Computed values

When Sr3Sc2O5Te in P4/mmm is calculated with SevenNet-l3i5 (machine-learned potential) (remark: without LO-TO splitting), the top zone-centre optical mode is 682 1/cm.
We ran r²SCAN on Mg2HgZn2O5 in No. 160 (pressure: 3 GPa) (remark: without LO-TO splitting) and found that its top zone-centre optical mode is 637 1/cm.